Boltzmann equation in PET-MAD (on a structure that the potential relaxed and DFT didn't) gives KNaS (No. 129) (temperature: 300) a κ-weighted median phonon MFP (MLIP, BTE, 300 K) of 10.1 nm.